Calculated properties

Crystal & Symmetry & Functional & Result \\
\hline
monoclinic FeRb$_{2}$I$_{4}$ & No. 4 & r²SCAN+U+rVV10 & formation energy per atom -1.17 eV/atom \\
trigonal SrLi$_{2}$O$_{2}$ & No. 164 & r²SCAN & formation energy per atom -2.31 eV/atom \\
cubic GdNaK$_{2}$F$_{6}$ & No. 225 & r²SCAN & maximum on-site magnetic moment 6.82 Bohr magnetons; J$_{s}$ 0.48 T; FM stabilisation energy against the most favourable competing order 0.0 meV per magnetic atom \\
Rb2CuVS4 & Fddd & r²SCAN & mass density 3.19 g/cm^3; energy above the convex hull of competing phases -24 meV atom⁻¹; cohesive energy E$_{c}$ 3.95 eV/atom \\